* CuAl2-type dimolybdenum boride: r²SCAN ρ 9.24 g cm⁻³, energy above the convex hull of competing phases 24 meV/atom, E_coh per atom 6.14 eV atom⁻¹, N(EF) 0.66 per eV per atom [experiment: density = 9.26 g/cm³ (tetragonal)]